Calculations on ordered Ta<sub>0.5</sub>Nb<sub>1.5</sub>O<sub>5</sub> (Pm, No. 6) with r2SCAN+rVV10 (remark: doubtful: it includes the strain energy of another functional's geometry) yield an energy of mixing ΔE<sub>mix</sub> (reference states: Ta<sub>2</sub>O<sub>5</sub> and Nb<sub>2</sub>O<sub>5</sub>, both in space group Pbam) of 0.790 meV atom⁻¹.